Calculated properties

bare β-Si3N4(0001), O atom (bonded to C and Si, and to Si of the surface; O-C 1.49 Å, O-Si 1.85 Å, O-surface Si 1.75 Å) of intact adsorbed Si(OEt)4, coverage 0.67 per nm²; r²SCAN ΔSCF on r²SCAN+rVV10 geometries (remark: its lab check passed, but had no case like this; the surface is metastable, as it has a lower form; partly dissociated, with a bond stretched by over 18%); core-level O 1s binding energy (from the vacuum level of the adsorbate-free surface, calibrated to one measured line): 539.17 eV
baddeleyite-type hafnium oxide, barium atom occupying a hafnium lattice site complexed with a tantalum atom occupying a hafnium lattice site, charge -2, spin 1/2, about C1 symmetry, nucleus: Hf with 7 O at 2.05 to 2.25 Å, 3.49 Å from the atom with the most spin; hybrid DFT (HSE06) (remark: hardly checked against measurements for such a metal; the isotropic part lacks core polarization); principal ¹⁷⁷Hf hyperfine value (smallest in size): 6.26 MHz; principal ¹⁷⁷Hf hyperfine value (middle in size): 6.88 MHz; principal ¹⁷⁷Hf hyperfine value (largest in size): 7.20 MHz
single cobalt solute atom on a substitutional site 4.6 Å below the (10-10) surface of ruthenium; rev-vdW-DF2 (remark: this method missed its lab check on pure metals; its moment differs between functionals, so its structure may too; a lower magnetic state may have been missed); substitution energy (Co taken from ferromagnetic solid Co, Ru returned to solid Ru): 0.33 eV
Si dangling bond (backed by three C) with P in place of the Si near the interface of nitrided SiO2 on the polar faces of 4H-SiC, 0.7 Å deep on the 4H-SiC side of interface 1, nitrided SiO2/Si-face 4H-SiC(0001); hybrid DFT (HSE06) (remark: one site in one model; shallow levels aren't counted); stable charge with the Fermi level at the VBM of 4H-SiC: 1 e; stable charge with the Fermi level at the CBM of 4H-SiC: 0.00 e
amorphous In-Zn mixed oxide with a molar In-to-Zn ratio of 1:3, O atom (bonded to 4 Zn; 3.86 Å from the defect) at an O vacancy holding two H (charge +2; as one H on metal and a hydroxyl; the missing O was bonded to 3 In and 1 Zn; nearest metals Zn at 1.7 Å, In at 2.0 Å, In at 2.6 Å, In at 3.0 Å and In at 3.6 Å); LAK on r²SCAN geometries (remark: such values missed their lab check; a learned potential made the glass); quadrupole coupling C_Q of ¹⁷O: -2.43 MHz
a single Mo adatom on Ir(111) with a quarter monolayer of C; r²SCAN+rVV10 (remark: the added element's arrangement is assumed); distance to the nearest C atom (at the easiest hop's saddle): 2.01 Å; height above the clean surface's outermost atom (at the easiest hop's saddle): 1.00 Å; Bader charge (at the easiest hop's saddle): 1.07 e; magnitude of its Hirshfeld spin moment (at the easiest hop's saddle): 2.13 μB
monoclinic gallium oxide, magnesium atom occupying a gallium lattice site complexed with a nitrogen atom occupying an oxygen lattice site, charge +3, at a 6-fold site of Ga and a 3-fold site of O, C1 symmetry, local vibrational mode: the highest of 2; HSE06 at r²SCAN's lattice (remark: its lab check passed, but had no case like this); harmonic wavenumber: 1182 cm-1
reaction MoF6(g) + 3/2 N2H4(g) → MoN(s) + N2(g) + 6 HF(g); RPBE//rev-vdW-DF2 (remark: this method missed its lab check, putting depositions too far uphill); electronic reaction energy: 0.09 eV; reaction free energy with each gas at 1 bar (200 °C): -3.19 eV; reaction free energy with each gas at 1 bar (300 °C): -3.80 eV; reaction free energy with each gas at 1 bar (400 °C): -4.41 eV
A-type lanthanum oxide, silicon atom occupying a lanthanum lattice site complexed with a zirconium atom occupying a lanthanum lattice site, charge +1, spin 1/2, about Cs symmetry, nucleus: La with 7 O at 2.37 to 2.72 Å, 5.76 Å from the atom with the most spin, mean of 2 alike; hybrid DFT (HSE06) (remark: hardly checked against measurements for such a metal; this charge is never the stable one; the isotropic part lacks core polarization); isotropic ¹³⁹La hyperfine coupling a: 7.47 MHz; axial ¹³⁹La hyperfine coupling b (A∥ = a + 2b): 0.28 MHz
amorphous Ga-Zn mixed oxide with a molar Ga-to-Zn ratio of 2:1, Ga atom (bonded to 4 O; 3.61 Å from the defect) at an O vacancy holding two H (charge +2; as one H on metal and a hydroxyl; the missing O was bonded to 2 Ga and 2 Zn; nearest metals Ga at 1.7 Å, Ga at 2.3 Å, Zn at 2.4 Å, Zn at 2.5 Å and Ga at 3.5 Å); DFT (r2SCAN) (remark: not checked against measurements; a learned potential made the glass; without the cell's charged background, about 0.2 eV higher per unit of positive charge; with the core hole its sign may differ); initial-state Ga 1s binding-energy shift (relative to its element's mean in the defect-free film): 0.14 eV; initial-state Ga 1s binding-energy shift (relative to the same atom without the defect): 0.13 eV
amorphous In-Zn mixed oxide with a molar In-to-Zn ratio of 5:1, Zn atom (bonded to 5 O; to 4 O without the defect; 3.37 Å from the defect) at an O vacancy holding two H (charge 0; as two H on metals; the missing O was bonded to 3 In; nearest metals In at 1.8 Å, In at 2.3 Å, In at 2.4 Å, In at 3.1 Å and In at 3.3 Å); HSE06 on r²SCAN geometries (remark: such values missed their lab check; a learned potential made the glass); quadrupole coupling C_Q of ⁶⁷Zn: 28.6 MHz
(011) surface of the antipolar Pbca polymorph of Hf0.5Zr0.5O2, long lattice axis a, μ_H2O of -1.0 eV relative to the gas-phase molecule's energy at 0 K, lowest termination found; r²SCAN+rVV10 (remark: this method missed its lab check); surface energy: 1.22 J/m²
indium phosphide (InP) in No. 216, Be on In's site at the P core of the Lomer edge dislocation, Burgers vector 1/2⟨110⟩, line along ⟨110⟩, glide plane (001), core structure: 5/7 ring, one defect per 16.7 Å of line; DFT (r2SCAN) (remark: this method missed its lab check in Si; includes the potential of a charged line, which depends on the cell; the crystal between the cell's cores is strongly sheared); binding energy to the dislocation (positive if they attract, charge -1): 0.88 eV
Ge4SeS3 in No. 2, interstitial chlorine atom, ordered phase of the alloy; r²SCAN+rVV10; Bader charge of the Cl atom (defect charge +1): -0.58 e; Bader charge of the Cl atom (defect charge -1): -0.61 e
BAs (F-43m) with Mg on 6.25% of the B sites (2.3×10²¹ cm⁻³), periodic array of neutral dopants, at the undoped r2SCAN lattice, no spin-orbit coupling; DFT (r2SCAN) (remark: not checked against measurements; the Fermi level is uncertain); Fermi level below the valence band edge: 0.474 eV; Fermi level below the conduction band edge: 1.587 eV
α-cristobalite SiO2(101) with 4.9 single silanols per nm², N atom (in C7H14HfN3; bonded to 2 C and Hf; accepting an H bond from O) of the adsorbed product of the step O-Hf(C5H5)(NMe2)2* + N2H4 → O-Hf(C5H5)(NMe2)(NHNH2)* + HNMe2 (earlier: HfCp(NMe2)3 binds at O-H and loses NMe2 as HNMe2), coverage 0.61 per nm²; r²SCAN ΔSCF on r²SCAN+rVV10 geometries (remark: not checked against measurements; the product may have lower forms); core-level N 1s binding-energy shift (relative to N bonded to 2 C and Hf in gaseous HfCp(NMe2)3, a mean over 3 such atoms): 0.69 eV; initial-state part of the N 1s shift (relative to N bonded to 2 C and Hf in gaseous HfCp(NMe2)3, a mean over 3 such atoms): 1.19 eV; final-state (screening) part of the N 1s shift (relative to N bonded to 2 C and Hf in gaseous HfCp(NMe2)3, a mean over 3 such atoms): -0.50 eV
BN in F-43m, Mn on B's site, charge +1, spin 1/2, about D2d symmetry, nucleus: Mn with 4 N at 1.75 Å, part of the defect and with the most spin; PBEsol on HSE06 geometries (remark: transition-metal guests' couplings missed their lab check; not a gapped ground state in this method; the orbital term is left out, and may be large); isotropic ⁵⁵Mn hyperfine coupling a: -76.3 MHz; axial ⁵⁵Mn hyperfine coupling b (A∥ = a + 2b): 72.3 MHz
amorphous In-Ga mixed oxide with a molar In-to-Ga ratio of 1:2, In atom (with a share of the trapped electrons; neighbours O at 2.08, 2.23, 2.41 and 2.45 Å; nearest metal Ga at 2.70 Å; 1.87 Å from the defect) at an O vacancy (charge 0; the missing O was bonded to 1 In and 2 Ga; nearest metals Ga at 1.5 Å, In at 1.9 Å, Ga at 2.4 Å, In at 3.2 Å and Ga at 3.6 Å); HSE06 ΔSCF on r²SCAN geometries (remark: not checked against measurements; a learned potential made the glass); core-level In 3d binding-energy shift (relative to its element's mean in the defect-free film): -0.10 eV
the gas-phase protolysis Ta(CH3)3Cl2 + CH3OH → Ta(CH3O)(CH3)3Cl + HCl; transition-state theory with Eckart tunneling on PW6B95-D3(BJ)//ωB97X-D3(BJ) (remark: the same calculation in ωB97M-V missed its lab check on rates); log10 of the rate constant in cm³ molecule⁻¹ s⁻¹ (100 °C, high-pressure limit): -17.5; log10 of the rate constant in cm³ molecule⁻¹ s⁻¹ (200 °C, high-pressure limit): -16.7; log10 of the rate constant in cm³ molecule⁻¹ s⁻¹ (300 °C, high-pressure limit): -16.2; log10 of the rate constant in cm³ molecule⁻¹ s⁻¹ (400 °C, high-pressure limit): -15.8
dissociation of adsorbed H2 into 2 adsorbed H on Al-terminated Al3Ti(110) precovered with Cl at 11.4 atoms/nm², surface cell area 1.4 nm²; rev-vdW-DF2 (remark: this method missed its lab check on clean surfaces' barriers; the surface itself rearranges; an adsorbed state may be short-lived; the layer has a lower arrangement that the search missed; the barrier may be far too high, as the path may not begin at the reactant's lowest pose; may include a further rebuilding of the surface; a lower path may have been missed; DFT didn't follow the whole path); activation barrier from the adsorbed reactant: 0.76 eV
intermediate in the aqueous cleavage of the Si-Br bond of Si(SiH3)3-Br (a cluster model of silicon after a halogen's etch) by water, 2 further explicit waters, in pure water, associative path; at this point: adduct; ωB97M-V/SMD//B3LYP-D4; Si-Br Wiberg bond order (bond to the leaving group): 0.29; intrinsic atomic orbital charge on the central Si: 0.32 e; intrinsic atomic orbital charge on the leaving Br: -0.67 e; Si-O Wiberg bond order (new bond): 0.45
a shorted capacitor of wurtzite Al0.67Sc0.33N (0001) between Mo(110) electrodes, 8 cation planes thick, ordered alloy with zigzag chains of the rarer cation, bcc Mo strained to fit the film, abrupt single-domain model, with Ru in place of the metal of the electrode's first plane at its top interface, polarized away from the top interface; TASK on r²SCAN+rVV10 geometries (remark: not checked against measurements; an electrode reconstructed); out-of-plane electric field in the film (negative if it opposes the polarization): -1.6 MV/cm
bixbyite indium oxide, cadmium atom occupying an indium lattice site, In(C2) site, q = -1, without phonon-carrier scattering, n_def = 1e20 cm⁻³; PBEsol (partly with r²SCAN force constants) + T-matrix and Boltzmann transport (remark: the same calculation in r2SCAN missed its lab check on dopants that give free carriers); mean phonon-defect scattering rate from the mass change alone (0.5 THz): 7.5e-06 ns⁻¹; mean phonon-defect scattering rate from the mass change alone (1 THz): 0.00012 ns⁻¹; mean phonon-defect scattering rate from the mass change alone (1.5 THz): 0.00067 ns⁻¹; mean phonon-defect scattering rate from the mass change alone (2 THz): 0.0025 ns⁻¹; mean phonon-defect scattering rate from the mass change alone (3 THz): 0.020 ns⁻¹; mean phonon-defect scattering rate from the mass change alone (4 THz): 0.055 ns⁻¹
aqueous cleavage of the Si-N bond of Si(SiH3)3-NHSiH3 (a cluster model of silicon-rich nitride) by HF with H3O⁺, explicit solvation by 3 extra waters, 1 molar etchant in preassociated form, associative channel; LC-ωPBE-D3(BJ)/SMD//B3LYP-D4 (remark: this method missed its lab check; the change with temperature is unreliable; ωB97M-V's Si-N barriers are far below those from measured etch rates); log10 of the Eyring rate per bond in s⁻¹ (80 °C, 1 mol/L of preassociated etchant): 9.5
amorphous indium gallium zinc oxide with an atomic ratio of In:Ga:Zn = 3:2:1, Ga atom (with a share of the trapped electrons; neighbours O at 1.88, 1.89 and 1.98 Å; nearest metal Ga at 2.54 Å; 4.27 Å from the defect) at an O vacancy holding one H (charge -1; as H on metal; the missing O was bonded to 2 In and 2 Ga; nearest metals Ga at 1.7 Å, Ga at 1.9 Å, In at 2.9 Å, In at 3.4 Å and In at 3.4 Å); DFT (r2SCAN) (remark: not checked against measurements; a learned potential made the glass; it may ionize in a larger cell; metals trap two of the electrons, and in HSE06 such forms are almost never as stable as charge +1; includes a lasting rearrangement of the glass; without the cell's charged background, about 0.2 eV higher per unit of positive charge; with the core hole its sign may differ); initial-state Ga 1s binding-energy shift (relative to its element's mean in the defect-free film): 0.01 eV; initial-state Ga 1s binding-energy shift (relative to the same atom without the defect): 0.45 eV
amorphous indium gallium zinc oxide with an atomic ratio of In:Ga:Zn = 1:1:4, O atom (bonded to 1 In, 1 Ga and 1 Zn; 2.75 Å from the defect) at interstitial H (charge -1; as H on metal; nearest metals Zn at 1.6 Å, Zn at 1.8 Å, Zn at 2.7 Å, Zn at 3.0 Å and Ga at 3.1 Å); HSE06 on r²SCAN geometries (remark: such values missed their lab check; a learned potential made the glass; usually not the lowest form at this charge); quadrupole coupling C_Q of ¹⁷O: 4.48 MHz
the aqueous cleavage of the Si-Si bond of Si(OH)3-SiH2CH3 (a cluster model of carbon-doped silicon) by HF2⁻, 3 further explicit waters, etchant at 1 mol/L, associative path; ωB97M-V/SMD//B3LYP-D4 (remark: this method missed its lab check); gas-phase electronic part of the Gibbs energy barrier at 25 °C: -95.6 kJ/mol; continuum solvation part of the Gibbs energy barrier at 25 °C: 114.7 kJ/mol; zero-point part of the Gibbs energy barrier at 25 °C: 10.8 kJ/mol; thermal enthalpy part of the Gibbs energy barrier at 25 °C: -1.8 kJ/mol; entropic (-TΔS) part of the Gibbs energy barrier at 25 °C: 56.7 kJ/mol
bare diamond(100), with symmetric dimers (2×1), Si atom (in C4H12NSi; bonded to N and 2 C, and to C of the surface) of reacted SiMe3(NMe2) (split into C4H12NSi (on C) and CH3 (on C)), 0.99 nm⁻² coverage; PBEsol ΔSCF on r²SCAN+rVV10 geometries (remark: not checked against measurements; other products may be lower); core-level Si 2p3/2 binding-energy shift (relative to Si bonded to N and 3 C in gaseous SiMe3(NMe2)): 0.51 eV
zinc oxide (ZnO) in No. 186, interstitial Na at the threading edge (a-type) dislocation, Burgers vector 1/3⟨11-20⟩, line along [0001], glide plane (1-100), core structure: 8 ring, one defect per 10.4 Å of line; HSE06 on r²SCAN geometries (remark: the same calculation in r2SCAN missed its lab check in Si; the core shifts or is rebuilt, so it depends on the defects' spacing); binding energy to the dislocation (positive if they attract, Fermi level 0.21 eV above the valence band): 1.60 eV; binding energy to the dislocation (positive if they attract, Fermi level 2.45 eV above the valence band): 1.60 eV
amorphous In-Ga-Zn oxide (In:Ga:Zn = 4:1:1), In atom (bonded to 6 O; 3.57 Å from the defect) at an O vacancy holding one H (charge +1; as H on metal; the missing O was bonded to 2 In, 1 Ga and 1 Zn; nearest metals Ga at 1.6 Å, Zn at 2.1 Å, In at 2.4 Å, In at 2.5 Å and Ga at 3.2 Å); DFT (r2SCAN) (remark: such values missed their lab check, which had only other elements; a learned potential made the glass); quadrupole coupling C_Q of ¹¹⁵In: -162 MHz; field-gradient asymmetry η: 0.67
amorphous Ga-Zn mixed oxide with a molar Ga-to-Zn ratio of 5:1, O atom (bonded to 3 Ga; 3.02 Å from the defect) at interstitial H (charge -1; as H on metal; nearest metals Ga at 1.6 Å, Ga at 2.6 Å, Ga at 2.7 Å, Ga at 2.8 Å and Zn at 2.9 Å); HSE06 on r²SCAN geometries (remark: such values missed their lab check; a learned potential made the glass; usually not the lowest form at this charge); quadrupole coupling C_Q of ¹⁷O: 5.75 MHz
surface reaction CH3NC(CH3)(O)NCH3(ads) → Me-amd(ads) + O(ads) on Co(0001), Me-amd: N,N'-dimethylacetamidinate; r²SCAN+rVV10//rev-vdW-DF2 (remark: the same calculation in rev-vdW-DF2 missed its lab check; the top lies below the separated reactants or products); activation barrier from the adsorbed reactant: -0.25 eV